When CdIn$_{7}$Ga$_{2}$ON$_{9}$ (space group P1) is calculated with Meep, on r2SCAN with the gap of HSE06, the wire-grid PER at 193 nm is 56.6 dB and the optical transmission through the wire-grid polarizer (WGP) at 193 nm is 28 %.
When Cu$_{3}$GeS$_{4}$ (space group Pmn2$_{1}$) is calculated with Meep, on r2SCAN+rVV10, the wire-grid PER at 193 nm is 31.5 dB and the optical transmission through the wire-grid polarizer (WGP) at 193 nm is 26 %.
When Cu$_{2}$V$_{2}$O$_{7}$ (space group P2$_{1}$/c) (gap: HSE06, wavelength: 193, period: 100, width: 29, height: 150) is calculated with Meep, on r2SCAN+U with the gap of HSE06, the wire-grid PER at 193 nm is 57.9 dB and the optical transmission through the wire-grid polarizer (WGP) at 193 nm is 30 %.
When CdZn$_{2}$TeIBr$_{3}$ (space group Imm2) is calculated with Meep, on r2SCAN with the gap of HSE06, the wire-grid PER at 193 nm is 46.4 dB and the optical transmission through the wire-grid polarizer (WGP) at 193 nm is 27 %.
When Ni$_{2}$MnSeS$_{2}$ (space group P6$_{3}$/mmc) is calculated with Meep, on r2SCAN with the gap of HSE06, the wire-grid PER at 193 nm is 35.4 dB and the optical transmission through the wire-grid polarizer (WGP) at 193 nm is 26 %.
We ran an index that was given by hand on GaAlS$_{3}$ (space group Cc) (gap: HSE06, wavelength: 193, period: 100, width: 30, height: 150) (remark: with an index that was given by hand) and found that its wire-grid PER at 193 nm is 57.8 dB, its optical transmission through the wire-grid polarizer (WGP) at 193 nm is 28 %, its film refractive index at 193 nm is 2.22 and its optical constant k of the film at 193 nm is 1.18.
We ran Meep, on r2SCAN with the gap of HSE06 on HfGeBr4Cl2 (space group Cm) and found that its wire-grid PER at 193 nm is 24.8 dB and its optical transmission through the wire-grid polarizer (WGP) at 193 nm is 29 %.
We ran Meep, on r2SCAN with the gap of HSE06 on Ba$_{3}$Ta$_{6}$Si$_{4}$O$_{26}$ (space group P$\bar{6}$2m) and found that its wire-grid PER at 193 nm is 28.2 dB and its optical transmission through the wire-grid polarizer (WGP) at 193 nm is 30 %.
We ran Meep, on r2SCAN with the gap of HSE06 on SrMgZnN$_{2}$ (space group P3) and found that its wire-grid PER at 193 nm is 50.2 dB and its optical transmission through the wire-grid polarizer (WGP) at 193 nm is 28 %.
We ran Meep, on r2SCAN+rVV10 with the gap of HSE06 on Mg$_{3}$Se$_{4}$ (space group P$\bar{4}$2$_{1}$m) and found that its wire-grid PER at 193 nm is 31.4 dB and its optical transmission through the wire-grid polarizer (WGP) at 193 nm is 26 %.
When La$_{8}$As$_{2}$O$_{8}$Se (space group C2/m) is calculated with Meep, on r2SCAN+rVV10 with the gap of HSE06, the wire-grid PER at 193 nm is 34.9 dB and the optical transmission through the wire-grid polarizer (WGP) at 193 nm is 28 %.
We ran Meep, on r2SCAN with the gap of HSE06 on SiSeS (space group C2/m) and found that its wire-grid PER at 193 nm is 39.8 dB and its optical transmission through the wire-grid polarizer (WGP) at 193 nm is 19 %.